Calculations on TiSnO3 (space group R3m) with r²SCAN with the gap of HSE06, with independent particles yield an imaginary part of the film's refractive index at 633 nm of 0.00 and a refractive index n of the film at 633 nm of 2.63. Calculations on BeZnTe2 (space group Pna21) with r²SCAN with the gap of HSE06, with independent particles yield an imaginary part of the film's refractive index at 633 nm of 0.00 and a refractive index n of the film at 633 nm of 2.82.